r2SCAN predicts that tetragonal BaAg₂GeAs in I4mm has an interband ε2 averaged over 800–2500 nm of 9.4.

r2SCAN gives orthorhombic V₃WRu₂ in Cmmm an interband ε2 averaged over 800–2500 nm of 65.

r²SCAN+rVV10 predicts that orthorhombic BaAgAs₂ in Cmcm has an interband ε2 averaged over 800–2500 nm of 8.9.

r2SCAN gives trigonal Ti₄Fe₃Co₂ in P3̄m1 an interband ε2 averaged over 800–2500 nm of 34.

r2SCAN predicts that tetragonal Y₂InGa in P4/mmm has an interband ε2 averaged over 800–2500 nm of 32.

r2SCAN gives orthorhombic NbRhAs in Pnma an interband ε2 averaged over 800–2500 nm of 29.

r2SCAN gives HfTiSbP in P-3m1 an interband ε2 averaged over 800–2500 nm of 35.

r2SCAN gives La4Mg7Ge6 in C2/m an interband ε2 averaged over 800–2500 nm of 18.

r2SCAN predicts that tetragonal HfPd₆Te in P4/mmm has an interband ε2 averaged over 800–2500 nm of 28.

r2SCAN predicts that TiRhPt in P63/mmc has an interband ε2 averaged over 800–2500 nm of 30.

r2SCAN gives ScPt2 in C2/m an interband ε2 averaged over 800–2500 nm of 29.

r2SCAN predicts that orthorhombic Sc₃PdGa₂AlGe₂ in Amm2 has an interband ε2 averaged over 800–2500 nm of 24.

r2SCAN gives La2Pd6Ge in R-3m an interband ε2 averaged over 800–2500 nm of 23.

r2SCAN predicts that LaIrPtP2 in P4/nmm has an interband ε2 averaged over 800–2500 nm of 23.

r2SCAN gives monoclinic MgCu₂Au₈ in C2/m an interband ε2 averaged over 800–2500 nm of 31.

r2SCAN predicts that PtAu6Zn in I4/mmm has an interband ε2 averaged over 800–2500 nm of 17.